Formula, System, Method, Remark, Result
Si(111) covered with hydrogen except at the reacting site, "band of the antisymmetric Si-H stretch of SiH3 bonded to Si (one mode per cell) at the reacting site after the step Si2H6(g) → Si2H5* + H* (at two neighbouring top atoms (bare Si and bare Si)), lateral cell size 1.2 nm²", rev-vdW-DF2, the product may have lower forms, harmonic wavenumber 2155 cm-1
corundum (Al₂O₃), "Rh-for-Al substitution (Rh_Al), charge -1, spin 1/2, about C1 symmetry, nucleus: O with 3 Al at 1.82 to 1.99 Å and 1 Rh at 2.07 Å, 2.07 Å from the atom with the most spin", r2SCAN on HSE06 geometries, in a test radical the isotropic part was over 25% off the all-electron value, isotropic ¹⁷O hyperfine coupling a -14.9 MHz; axial ¹⁷O hyperfine coupling b (A∥ = a + 2b) -2.18 MHz
GaAs(110) clean surface, "reaction In(CH3)3(g) → In(CH3)2* + CH3* (dissociative adsorption; In(CH3)2 goes to the As atom and CH3 to the Ga atom) at two top atoms that face each other across a trough (bare Ga and bare As), 1.35 nm² slab cell", RPBE//r2SCAN+rVV10, not checked against measurements, adsorption energy before reaction (negative if bound) 0.16 eV; reaction energy (from the separated reactants to the product) -0.16 eV
rock salt ZnO with Li on 16.7% of the cation sites and Y on 16.7% of the cation sites, "stress-free, one quasi-random Zn32Li8Y8O48 cell", PBEsol, not checked against measurements, lattice constant a 4.360 Å
reaction of Ga(C₂H₅)₂(CH₃O) with CH₃OH to form Ga(C₂H₅)(CH₃O)₂ and C₂H₆ in the gas phase, -, ωB97X-D3(BJ), -, Ga-C distance (reacting bond in the first reactant) 1.97 Å; Ga-C Mayer bond order (reacting bond in the first reactant) 1.03; Hirshfeld charge on the Ga in the first reactant 0.55 e; H-O distance (reacting bond in the second reactant) 0.96 Å; H-O Mayer bond order (reacting bond in the second reactant) 0.98
reaction Mo(C6H6)2* + O* → Mo(C6H6)* + cyclo[CH(O)CHCHCHCHCH]* on Mo(321), -, harmonic transition-state theory on RPBE//rev-vdW-DF2, "an adsorbate's ring lies on the surface, and has nearly left its metal; the barrier may be far too high, as the path may not begin at the reactant's lowest pose; only an estimate, as no saddle converged", "log10 of the forward rate constant in s⁻¹ (200 °C, per site at unit coverages) -16.9; log10 of the forward rate constant in s⁻¹ (300 °C, per site at unit coverages) -11.6; log10 of the forward rate constant in s⁻¹ (400 °C, per site at unit coverages) -7.9"
"SiOCN (amorphous, 11 at% H, model formula Si₄₀O₄₀N₁₈C₁₀H₁₄)", "reaction Si-O + H2S → Si-SH + H-O of one molecule with one Si-O bond, attack on the Si of an SiO4 unit at one 1.63 Å bond chosen for a low saddle point, leaving O shared by 2 Si with a bridging angle of 144°", r2SCAN+rVV10, this method missed its lab check on reaction energies; the glass is a bond-switching model, "free energy of reaction (each gas at 1 bar, 25 °C) 0.67 eV; free energy of reaction (each gas at 1 bar, 400 °C) 1.29 eV; free energy of reaction (each gas at 1 bar, 900 °C) 2.06 eV"
"SiH2(NEt2)2 adsorbed on chlorinated rutile TiO2(110), with 2.6 terminal Cl and 2.6 bridging Cl per nm²", "coverage 0.44 × 10¹⁴ cm⁻², molecular state", rev-vdW-DF2//r2SCAN+rVV10, "not checked against measurements; the gap nearly closes, so it's sensitive to the cell and method; depends on the slab's thickness; at best metastable, as a reacted form is lower in r2SCAN+rVV10", adsorption energy (negative if bound) -1.07 eV
"hydroxylated monoclinic HfO₂(1̄11) surface (2.3 terminal OH/nm², 2.3 bridging OH/nm²)", "Cl atom (bonded to Si, and to Hf of the surface) of intact adsorbed SiCl2, areal coverage of 0.76 per square nanometer", r2SCAN ΔSCF on r2SCAN+rVV10 geometries, "its lab check passed, but had no case like this; at best metastable, as a reacted form is lower", "core-level Cl 2p3/2 binding energy (from the vacuum level of the adsorbate-free surface, calibrated to one measured line) 203.58 eV"
a-In-Zn-O (cation ratio In:Zn = 2:1), "O atom (neighbours In at 2.21 Å (which has 4 O), Zn at 2.22 Å (5 O), In at 2.33 Å (6 O), In at 2.33 Å (5 O); 2.26 Å from the defect) at an O vacancy with one H 3.1 Å away (charge 0; as H on metal; the missing O was bonded to 3 In and 1 Zn; the metals nearest to the vacant site are In at 1.8 Å, In at 2.2 Å, In at 2.2 Å, In at 3.4 Å and In at 3.5 Å)", r²SCAN, a learned potential made the glass; the structure isn't a minimum in HSE06; this form is never the stable one in HSE06, net s spin on the atom (in its PAW sphere) 0.006 electrons; net p spin on the atom (in its PAW sphere) 0.068 electrons
gaseous SI2, name: sulfur diiodide, G0W0@ωB97X-D3(BJ)//ωB97X-D3(BJ), -, "binding energy of occupied level 1 (counted from the highest, with levels of like energy grouped) 8.8 eV; binding energy of occupied level 2 (counted from the highest, with levels of like energy grouped) 9.9 eV; binding energy of occupied level 3 (counted from the highest, with levels of like energy grouped) 10.4 eV; binding energy of occupied level 4 (counted from the highest, with levels of like energy grouped) 12.2 eV; binding energy of occupied level 5 (counted from the highest, with levels of like energy grouped) 12.9 eV; binding energy of occupied level 6 (counted from the highest, with levels of like energy grouped) 13.6 eV"
clean β-Si₃N₄(0001) surface, "surface N atom (bonded to 2 Si, and to C of the adsorbate; 0.3 Å below the adsorbate-free surface's top heavy atom) beside reacted hexafluorobutadiene (split into C2F3 (on N and Si), C2F2 (on N and Si) and F (on Si)), areal coverage of 0.67 per square nanometer", HSE06 ΔSCF on r2SCAN+rVV10 geometries, "its lab check passed, but had no case like this; the surface is metastable, as it has a lower form; other products may be lower", "core-level N 1s binding energy (from the vacuum level of the adsorbate-free surface, calibrated to one measured line) 404.07 eV; core-level N 1s binding-energy shift (relative to the substrate's own line) 1.41 eV"